Computed values

Mg9Si5 (P63/m), Sn substituting for Si (site 1 of 3), 1 in 10
functional: r²SCAN
remark: doubtful: the average over energy may be far from the value at the Fermi level itself, and can even change the other way
density of states N(E) averaged over approximately E<sub>F</sub> ± 0.4 eV: 0.082 states/eV per atom

Al<sub>2</sub>GaN<sub>3</sub> (Cc), (010) surface, 9.4 Å film
functional: rev-vdW-DF2
remark: doubtful: it includes the strain energy of another functional's geometry
E<sub>surf</sub>: 2.32 J m-2

AgPtZr<sub>4</sub> (P4/mmm), Pt<sub>Ag</sub><sup>×</sup>, 24-atom cell
functional: optB88-vdW
density of states N(E) averaged over approximately E<sub>F</sub> ± 0.4 eV: 0.690 states/eV per atom

Al<sub>4</sub>Ni<sub>3</sub>Ru<sub>2</sub>Ti (P4mm), (110) surface, 8.4 Å film
functional: MS-B86bl
remark: doubtful: it includes the strain energy of another functional's geometry
E<sub>surf</sub>: 2.03 J m-2

InSbCl6 (P312), neutral O interstitial, 24-atom cell
functional: r2SCAN+D3(BJ)
largest atomic shift in the host crystal: 0.841 Å

3R-copper indium oxide, Ir<sub>Cu</sub>, 1 in 13
functional: AM05
remark: doubtful: it includes the strain energy of another functional's geometry
energy of substitution: 3.15 eV

NbTa<sub>4</sub>C<sub>5</sub>, (001)-oriented film, about 9 Å thick
functional: r²SCAN
remark: doubtful
density of states N(E) averaged over approximately E<sub>F</sub> ± 0.2 eV: 0.266 states/eV per atom

Al<sub>8</sub>Ag (I4/mmm)
functional: EAM (force field)
lowest zone-centre optic mode frequency (negative when imaginary): 106.7 1/cm

Ni<sub>9</sub>CeSi<sub>2</sub> (I4<sub>1</sub>/amd), Si<sub>Ni</sub><sup>×</sup> (10-fold site), 24-atom cell
functional: SCAN+rVV10
remark: doubtful: the average over energy may be far from the value at the Fermi level itself, and can even change the other way
density of states N(E) averaged over approximately E<sub>F</sub> ± 0.4 eV: 1.011 states/eV per atom

Al<sub>2</sub>Pt<sub>7</sub>Ca<sub>3</sub> (C2/m), V<sub>Pt</sub><sup>×</sup> (7-fold site), 36-atom cell, from the pure elements
functional: BEEF-vdW
remark: doubtful: it includes the strain energy of another functional's geometry
formation energy: 2.04 eV

Hf3Sn2S5Se5 (P3m1), Ga substituting for Sn (site 2 of 2), 1 in 6
functional: HSE
remark: doubtful: the run may have ended in a false, metastable or unconverged electronic or spin state
computed largest E<sub>g</sub> near the Fermi energy: 0.832 eV
net μ<sub>spin</sub> per cell: 0.000 μ_B
largest atomic spin magnetic moment: 0.001 μ_B

InSiS3 (P-31m), sheet, 1 layer
functional: r2SCAN+D3(BJ)
valence band maximum below the vacuum level: 6.59 eV

Li<sub>8</sub>TeSe<sub>3</sub>O<sub>16</sub> (P2), V<sub>Li</sub><sup>×</sup> (site 3 of 5), 28-atom cell
functional: RS-DDH
remark: doubtful: the cell, or its vacuum, may be too small for this result
computed largest E<sub>g</sub> near the Fermi energy: 3.973 eV
computed energy gap between occupied and unoccupied states: 3.973 eV
largest atomic spin magnetic moment: 0.449 μ_B

CaSrSb (I4/mmm), (100) surface, 7.2 Å film
functional: r2SCAN+D3(BJ)+SOC
remark: doubtful: it includes the strain energy of another functional's geometry
E<sub>surf</sub>: 0.84 J m-2

Au3Ag3Ga (P63/m)
functional: GGA-PBEsol
remark: without LO-TO splitting
highest Γ-point phonon frequency: 165 1/cm

PdZr<sub>2</sub>S<sub>4</sub> (I4<sub>1</sub>/amd), B<sub>S</sub>, 1 in 16
functional: GGA-PBEsol
cell parameter a: 7.348 Å
c-axis lattice parameter: 10.30 Å
average bond length at the dopant site (4 nearest neighbors): 2.275 Å
relative change in mean atomic volume: -1.670 %